Computed values

Al_Ga accompanied by added F near the interface of an a-SiO2 layer on a-InGaZnO4 (model #2) (distance from interface 1 into the amorphous InGaZnO4: 6.4 Å) was studied in HSE (remark: one site in one model; a metastable level; the glass itself may hold the carrier; the passivant doesn't stay bonded at the defect; this method missed its lab check), where its (0/-1) charge transition level above the a-InGaZnO4 VBM equals 0.84 eV.
Within HISS, V_O with added N near the a-Al2O3/a-InGaZnO4 interface (distance from interface 2 into the amorphous Al2O3: 0.4 Å) (remark: one site in one model; includes a wider rearrangement of the stack; the same calculation in HSE06 missed its lab check) is found to have a (+2/-1) charge transition level above the a-InGaZnO4 VBM of 2.59 eV.